DFT results

Q: What does PET-OMat-S (machine-learned potential) give for Ti2V13W12 (space group No. 139) (small pair separation)?
A: The interaction energy of the pair (negative for attraction) is -0.013 eV.

Task: estimate the optPBE-vdW result for Cd3Hg2SbSe5Zn (space group No. 1) (middle one of the dopant pairs) (remark: doubtful: it includes the strain energy of another functional's geometry).
Answer: interaction energy of the pair (negative for attraction) -0.245 eV

Task: estimate the r2SCAN+D3(BJ) result for Al4Pd9Pt (space group No. 1) (well-separated dopants) (remark: doubtful: it includes the strain energy of another functional's geometry).
Answer: interaction energy of the pair (negative for attraction) 0.162 eV

Task: estimate the LDA result for As2ClCu2F9 (space group No. 1) (well-separated dopants) (remark: not the ground state; doubtful: it includes the strain energy of another functional's geometry).
Answer: interaction energy of the pair (negative for attraction) -0.074 eV

Q: What does rVV10 give for Hf13Re2Te10 (space group No. 12) (middle one of the dopant pairs) (remark: doubtful)?
A: The interaction energy of the pair (negative for attraction) is 0.366 eV.

Task: estimate the r2SCAN+SOC result for Nb9Ni2Pt16 (space group No. 71) (small pair separation) (remark: doubtful: it includes the strain energy of another functional's geometry).
Answer: interaction energy of the pair (negative for attraction) 0.122 eV

Q: What does PET-OMAD-S (machine-learned potential) give for As2CaSb2Sr7 (space group No. 71) (small pair separation)?
A: The interaction energy of the pair (negative for attraction) is -0.014 eV.

Q: What does HISS give for Ca2Au4SO7 (space group C2) (far pair) (remark: doubtful: it includes the strain energy of another functional's geometry)?
A: The interaction energy of the pair (negative for attraction) is 0.028 eV.

Q: What does PBEsol give for Ag9Ga2Sn16 (space group No. 107) (middle one of the dopant pairs) (remark: doubtful)?
A: The interaction energy of the pair (negative for attraction) is -0.028 eV.

Q: What does PET-OMat-S (machine-learned potential) give for NiP7Zn4 (space group No. 1) (well-separated dopants)?
A: The interaction energy of the pair (negative for attraction) is -0.690 eV.

Q: What does SCAN+rVV10 give for Ga5NbSe9 (space group No. 1) (well-separated dopants) (remark: doubtful: it includes the strain energy of another functional's geometry)?
A: The interaction energy of the pair (negative for attraction) is -0.030 eV.

Task: estimate the HSE06 result for B9PbRu8 (space group No. 9) (middle one of the dopant pairs) (remark: doubtful: it includes the strain energy of another functional's geometry).
Answer: interaction energy of the pair (negative for attraction) 0.139 eV